Computed values

| Crystal | Symmetry | System | Theory | Remark | Result |
|---|---|---|---|---|---|
| ZrHfNi2Ge4 | P4mm | - | r²SCAN | - | formation energy per atom -0.55 eV/atom |
| Fe2Ni2Ga | R-3m | with the lattice vectors of Fe2Ni2Al | LDA | - | magnetic moment per atom 1.22 μ_B/atom |
| HfTa2Ru3 | P4/mmm | - | MACE-MPA-0 (machine-learned potential) | - | formation energy per atom -0.47 eV/atom |
| SnSiO4 | Cmmm | [001]–[010] shear strain: +1.5% | r²SCAN | without LO-TO splitting | highest phonon wavenumber at q = 0 (without LO–TO splitting) 859 cm-1 |
| Sn3Si4C3 | R3m | +3% (0001) biaxial strain | PET-OMat-S (machine-learned potential) | - | strain energy Es 13.96 meV/atom; mean biaxial stress (tension positive) 4.020 GPa |
| Pb2SSe | I4_1/amd | at 2 GPa | HSE03 | - | cell volume per atom 27.1 Å³ per atom |
| In7PAs6 | R3m | at 6 GPa | HISS+SOC | - | calculated lowest direct bandgap 1.275 eV |
| MoGa | Cmcm | - | r2SCAN+rVV10 | - | cell volume per atom 14.9 Å³ per atom |
| BaSrBi2O2S3 | Cm | - | HSE | - | density ρ 5.936 g/cm^3; mean nearest-neighbour distance 2.411 Å; a-axis length 13.43 Å; b 4.029 Å; c-axis length 9.738 Å; interaxial angle β in the conventional cell 125.0 deg |
| MgPb3S3Se | R3m | - | mBJ | - | electron effective mass 0.34 mₑ |
| CaTi2N3 | Immm | - | LDA (VWN) | - | near-Fermi-level density of states (DOS, window half-width ≈ 0.2 eV) 0.374 states/eV per atom |
| Ti5Si | Cmmm | - | GGA-PBEsol | doubtful: it relaxed to a cell whose proportions differ from the given one's by over 8% | cell volume per atom 15.6 Å³ per atom |